Simulation summary

Calculations on Sb on N's site in wurtzite GaN in P63mc (charge +2, spin 1, about C1 symmetry, nucleus: Ga with 3 N at 1.89 to 1.90 Å and 1 Sb at 2.51 Å, 2.51 Å from the atom with the most spin) with r²SCAN on HSE06 geometries (remark: the ground state is unsure; the isotropic part lacks core polarization; in a test radical the isotropic part was over 25% off the all-electron value) yield a Fermi contact term for ⁶⁹Ga of -59.3 MHz and an anisotropic part (A∥ − a<sub>iso</sub>)/2 of the ⁶⁹Ga hyperfine interaction of 18.1 MHz.